[r²SCAN] Cd2SSe in R-3m, no. 166, (11-20) facet, 3.9 Å thick film: surface energy γ = 0.5 J m-2
[SevenNet-0 (machine-learned potential)] Ag2SnTe3 in Imm2, no. 44, (100) facet, 6.8 Å thick film: surface energy γ = 0.2 J m-2
[PW91] face-centered cubic gold, (110) facet, 13.0 Å thick film (remark: doubtful: it includes the strain energy of another functional's geometry): surface energy γ = 0.9 J m-2 [lab value: Au (fcc, Fm-3m): mean surface energy 1.4 J/m² (solid surface tension)]
[PBE+D4] SrH2 in Fm-3m, (111) surface, 10.2 Å film: surface energy γ = 0.4 J m-2